First-principles data

Calculations on LaY2Ag (P4/mmm) with r2SCAN meta-GGA yield an Y–Ag nearest-neighbor distance of 3.15 Å and a La–Y nearest-neighbor distance of 3.67 Å.
With r2SCAN meta-GGA, we obtain for Na3TbEr2S6 (C2/m) an Er–S nearest-neighbor distance of 2.72 Å, a Tb–S nearest-neighbor distance of 2.75 Å and a Na–S nearest-neighbor distance of 2.89 Å.
Calculations on C12H12Dy2N2O16 (P-1) with r²SCAN+rVV10 yield a H–O nearest-neighbor distance of 0.97 Å, a H–C nearest-neighbor distance of 1.09 Å, a C–O nearest-neighbor distance of 1.25 Å, a N–C nearest-neighbor distance of 1.33 Å and a Dy–O nearest-neighbor distance of 2.24 Å.
With r2SCAN meta-GGA, we obtain for ZrSiAs2 (Pm) a Si–As nearest-neighbor distance of 2.34 Å and a Zr–Si nearest-neighbor distance of 2.81 Å.
Calculations on Li2NpSe3 (Cmmm) with r2SCAN meta-GGA yield a Li–Se nearest-neighbor distance of 2.64 Å and a Np–Se nearest-neighbor distance of 2.81 Å.
With r²SCAN+U, we obtain for Na2BiNi2O6 (C2/m) a Ni–O nearest-neighbor distance of 1.98 Å, a Bi–O nearest-neighbor distance of 2.11 Å and a Na–O nearest-neighbor distance of 2.30 Å.
Calculations on Zr2Nb4C3Sb3 (C2/c) with r2SCAN meta-GGA yield a Nb–C nearest-neighbor distance of 2.23 Å, a Zr–C nearest-neighbor distance of 2.32 Å and a Zr–Sb nearest-neighbor distance of 2.92 Å.
Calculations on Sr2SnS3 (C2/c) with r²SCAN+rVV10 yield a Sn–S nearest-neighbor distance of 2.60 Å and a Sr–S nearest-neighbor distance of 2.99 Å.
With r2SCAN meta-GGA, we obtain for Cs3Rb3AlF8 (R-3m) an Al–F nearest-neighbor distance of 1.83 Å, a Rb–F nearest-neighbor distance of 2.76 Å and a Cs–F nearest-neighbor distance of 2.93 Å.
With r2SCAN meta-GGA, we obtain for Cu6ZrWS8 (F-43m) a W–S nearest-neighbor distance of 2.26 Å, a Cu–S nearest-neighbor distance of 2.32 Å and a Zr–S nearest-neighbor distance of 2.40 Å.
Calculations on Ge2BrCl3 (C2/m) with r²SCAN+rVV10 yield a Ge–Cl nearest-neighbor distance of 2.34 Å and a Ge–Br nearest-neighbor distance of 2.67 Å.
Calculations on CaRh4Si3 (P4/mmm) with r2SCAN meta-GGA yield a Rh–Si nearest-neighbor distance of 2.34 Å and a Ca–Si nearest-neighbor distance of 3.12 Å.
With r2SCAN meta-GGA, we obtain for VNiGe (P21/m) a Ni–Ge nearest-neighbor distance of 2.32 Å and a V–Ge nearest-neighbor distance of 2.54 Å.
Calculations on LiErSn (P6_3mc) with r2SCAN meta-GGA yield a Li–Sn nearest-neighbor distance of 2.69 Å and a Li–Er nearest-neighbor distance of 3.08 Å.
Calculations on Nb5Rh4Pd (P4/mmm) with r2SCAN meta-GGA yield a Nb–Rh nearest-neighbor distance of 2.77 Å and a Pd–Pd nearest-neighbor distance of 2.84 Å.
Calculations on NbV2B4 (Immm) with r2SCAN meta-GGA yield a B–B nearest-neighbor distance of 1.79 Å, a V–B nearest-neighbor distance of 2.24 Å and a Nb–B nearest-neighbor distance of 2.38 Å.
Calculations on SrYAuTeSe2 (Cmcm) with r²SCAN+rVV10 yield an Au–Se nearest-neighbor distance of 2.61 Å, an Au–Te nearest-neighbor distance of 2.77 Å, an Y–Se nearest-neighbor distance of 2.91 Å and a Sr–Se nearest-neighbor distance of 3.20 Å.
Calculations on C36H34O2 (P-1) with r²SCAN+rVV10 yield a C–H nearest-neighbor distance of 1.08 Å, a C–C nearest-neighbor distance of 1.34 Å and a C–O nearest-neighbor distance of 1.36 Å.
With r2SCAN meta-GGA, we obtain for Pt6AlSn (P4/mmm) a Pt–Al nearest-neighbor distance of 2.74 Å, a Pt–Pt nearest-neighbor distance of 2.74 Å and a Pt–Sn nearest-neighbor distance of 2.80 Å.
Calculations on Sr2Ca2Bi2S (I4/mmm) with r²SCAN+rVV10 yield a Ca–S nearest-neighbor distance of 2.60 Å, a Sr–S nearest-neighbor distance of 3.02 Å and a Sr–Bi nearest-neighbor distance of 3.37 Å.
With r²SCAN+rVV10, we obtain for InNF (C2/m) a N–N nearest-neighbor distance of 1.09 Å and an In–F nearest-neighbor distance of 2.28 Å.
Calculations on BaCaPd8B2 (P6/mmm) with r2SCAN meta-GGA yield a Pd–B nearest-neighbor distance of 2.15 Å, a Pd–Pd nearest-neighbor distance of 2.77 Å, a Ca–Pd nearest-neighbor distance of 3.12 Å and a Ba–Pd nearest-neighbor distance of 3.20 Å.
Calculations on NiRh4Pt3 (I4/mmm) with r2SCAN meta-GGA yield a Ni–Rh nearest-neighbor distance of 2.67 Å, a Rh–Pt nearest-neighbor distance of 2.67 Å and a Pt–Pt nearest-neighbor distance of 2.70 Å.
With r2SCAN meta-GGA, we obtain for Rb2HfSi3O9 (P6_3/m) a Si–O nearest-neighbor distance of 1.60 Å, a Hf–O nearest-neighbor distance of 2.07 Å and a Rb–O nearest-neighbor distance of 2.96 Å.